DFT results

monoclinic yttrium bismuth oxide (Y3BiO3) in C2/m, no. 12, (100) slab
functional: r²SCAN
E_surf: 0.77 J/m2

Cs3Ta2As4O12Cl in R-3m, Ge on As's site
functional: derived from HSE06, and from the study of a defect (r2SCAN, against HSE06's band edges)
energy separation between the dopant's acceptor level and the closer band edge: 1.71 eV